Simulation summary

CH2OH* → HCHO* + H* on Co(0001) by optB88-vdW//rev-vdW-DF2 (remark: not checked against measurements) → ΔEr (each adsorbed species calculated separately) -0.46 eV
reaction Ru(EtCp)2* + H* → Ru(EtCp)* + EtCpH* on Ru(10-15), EtCpH: 1-ethylcyclopentadiene by RPBE//rev-vdW-DF2 (remark: this method puts whole depositions too far uphill) → ΔEr (each adsorbed species calculated separately) -2.37 eV
a-SiCN:H with 39 at.% H (modeled as Si36N22C28H54), reaction Si-CH3 + H2O → Si-OH + CH4 of one molecule with one Si-CH3 bond, at one 1.87 Å bond picked for a low transition state, with the attacked Si bonded to 2 N and 2 C, and the leaving C to 3 H and 1 Si at angles of 109°, 110° and 114° to the bond by r2SCAN+rVV10 (remark: this method missed its lab check on reaction energies; the glass is a bond-switching model) → reaction energy ΔE (from the isolated molecule and bare glass, byproduct released as gas, negative if favorable) -1.48 eV
a-HfO2 slab with 6.7 surface OH per nm², reaction PhPO3H2 → C6H6O3P* + H* (by O-H scission; PhPO3H2 = phenylphosphonic acid), 1.19 nm² cell by ωB97M-V//r2SCAN+rVV10 (remark: not checked against measurements; one patch of a glass that a learned potential made) → ΔEr for forming the adsorbed products from the non-interacting reactants -2.53 eV